Calculated properties

cubic zinc-blende GaN with 8.33% of the cations substituted by Cr, no applied stress, one SQS realization with cell contents Ga44Cr4N48 / r2SCAN+rVV10 / effective coordination number (ECN) of Ga: 4.0 / d_mean(Ga), bond length: 1.945 Å / effective coordination number (ECN) of Cr: 4.0 / d_mean(Cr), bond length: 1.949 Å / effective coordination number (ECN) of N: 4.0 / d_mean(N), bond length: 1.945 Å
ZB GaN containing 4.17% strontium and 4.17% silicon (cation basis), no applied stress, one SQS realization with cell contents Ga44Sr2Si2N48 / r2SCAN+rVV10 / effective coordination number (ECN) of Ga: 4.0 / d_mean(Ga), bond length: 1.948 Å / effective coordination number (ECN) of Si: 4.0 / d_mean(Si), bond length: 1.779 Å / effective coordination number (ECN) of Sr: 4.0 / d_mean(Sr), bond length: 2.324 Å
zinc blende GaN with Mg on 25% of the cation sites and Sn on 25% of the cation sites, stress-free, one quasi-random Ga24Mg12Sn12N48 cell / r2SCAN+rVV10 / effective coordination number (ECN) of Ga: 3.9 / d_mean(Ga), bond length: 1.958 Å / effective coordination number (ECN) of Sn: 4.0 / d_mean(Sn), bond length: 2.063 Å / effective coordination number (ECN) of Mg: 4.0 / d_mean(Mg), bond length: 2.060 Å
GaN with dual cation substitution by Be (16.7%) and Si (16.7%) in the layered-hexagonal (h-BN-type) phase, layers held planar, no applied stress, one SQS realization with cell contents Ga32Be8Si8N48 / r2SCAN+rVV10 / effective coordination number (ECN) of Ga: 3.5 / d_mean(Ga), bond length: 1.921 Å / effective coordination number (ECN) of Be: 2.9 / d_mean(Be), bond length: 1.715 Å / effective coordination number (ECN) of Si: 3.6 / d_mean(Si), bond length: 1.767 Å
rock salt GaN with Be on 16.7% of the cation sites and Hf on 16.7% of the cation sites, stress-free, one quasi-random Ga32Be8Hf8N48 cell / r2SCAN+rVV10 / effective coordination number (ECN) of Ga: 5.5 / d_mean(Ga), bond length: 2.098 Å / effective coordination number (ECN) of Hf: 5.7 / d_mean(Hf), bond length: 2.167 Å / effective coordination number (ECN) of Be: 3.0 / d_mean(Be), bond length: 1.706 Å
(Sr, Ti)-codoped GaN in the rocksalt structure (4.17% and 4.17% of cation sites, respectively), no applied stress, one SQS realization with cell contents Ga44Sr2Ti2N48 / r2SCAN+rVV10 / effective coordination number (ECN) of Ga: 5.8 / d_mean(Ga), bond length: 2.110 Å / effective coordination number (ECN) of Ti: 5.8 / d_mean(Ti), bond length: 2.094 Å / effective coordination number (ECN) of Sr: 6.0 / d_mean(Sr), bond length: 2.376 Å
polar orthorhombic (Pca21) Hf0.25Zr0.75O2 with Ga on 6.25% of the cation sites and compensating vacancies on 1.56% of the O sites, no applied stress, one SQS realization with cell contents Zr23Hf7Ga2O63 / r2SCAN+rVV10 / effective coordination number (ECN) of Ga: 4.9 / d_mean(Ga), bond length: 1.958 Å / effective coordination number (ECN) of Zr: 6.5 / d_mean(Zr), bond length: 2.138 Å / effective coordination number (ECN) of Hf: 6.6 / d_mean(Hf), bond length: 2.127 Å
rock salt GaN with Ca on 12.5% of the cation sites and Sn on 12.5% of the cation sites, stress-free, one quasi-random Ga36Ca6Sn6N48 cell / r2SCAN+rVV10 / effective coordination number (ECN) of Ga: 4.5 / d_mean(Ga), bond length: 2.042 Å / effective coordination number (ECN) of Sn: 5.8 / d_mean(Sn), bond length: 2.201 Å / effective coordination number (ECN) of Ca: 5.7 / d_mean(Ca), bond length: 2.389 Å